Calculated properties

Compound; Space group; Theory; Average of the 4 shortest interatomic distances from the Te site [angstrom]
FePTe; P21/c, No. 14; DFT (r2SCAN); 2.577
Mg2Cd2Zn2Te5S; C2; DFT (r2SCAN); 2.762